DFT results

Formula	Symmetry	System	Method	Remark	Effective activation energy at 300 °C of diffusion by the Hf vacancy, formation plus migration (along b) [eV]	Effective activation energy at 300 °C of diffusion by the Si vacancy, formation plus migration (along b) [eV]	Effective activation energy at 300 °C of diffusion by the Hf antisite-vacancy pair, formation plus migration (along b) [eV]	Effective activation energy at 300 °C of diffusion by the divacancy, formation plus migration (along b) [eV]	Effective activation energy at 300 °C of diffusion by the Si interstitial, formation plus migration (along b) [eV]
hafnium monosilicide (HfSi)	Pnma	0.2 at.% excess Si	r2SCAN + dilute-defect thermodynamics	this method missed its lab check on diffusion in compounds	3.95	4.95	13.26	5.68	4.79